First-principles data

- NbAlC (P4/nmm), neutral aluminum monovacancy (VAl), 48-atom cell: PBEsol+DMFT maximum long-time d-shell magnetic moment in the paramagnetic phase 0.110 Bohr magnetons, maximum instantaneous local moment of a d shell 1.677 Bohr magnetons